With r2SCAN, we obtain for Al2Ga2In3Sb7 (I-4m2, No. 119) (remark: without LO-TO splitting) a maximum zone-center phonon frequency (no LO-TO splitting) of 322 cm^-1.
Calculations on ZrTe2 (R-3m) (+1% biaxial strain in the (0001) plane) with LDA yield a DOS near E_F (about ±0.2 eV) of 0.338 states/eV per atom, an avg. Fermi velocity v_F of 5.480 10⁵ m/s, an energy relative to the unstrained structure of 1.546 meV per atom and an average in-plane stress (tensile positive) of 0.745 GPa.